Ti-doped t-ZrO2 (P42/nmc, 37.5% Ti on cation sites), zero stress, one Zr20Ti12O64 special quasirandom structure (SQS); HSE06 (remark: the same calculation in r2SCAN+rVV10 missed its lab check; the tetragonal cell is distorted, and is tetragonal only on average); mean static permittivity (at fixed strain): 43.6; lowest principal static permittivity (at fixed strain): 21.5; middle principal static permittivity (at fixed strain): 47.8; highest principal static permittivity (at fixed strain): 61.6
(Al, Ta)-codoped t-ZrO2 (P42/nmc) with dopants on 3.12% and 3.12% of cation sites, respectively, zero stress, one Zr30AlTaO64 special quasirandom structure (SQS); PBEsol (remark: the same calculation in r2SCAN+rVV10 missed its lab check); mean static permittivity (at fixed strain): 57.5; lowest principal static permittivity (at fixed strain): 19.9; middle principal static permittivity (at fixed strain): 70.8; highest principal static permittivity (at fixed strain): 81.8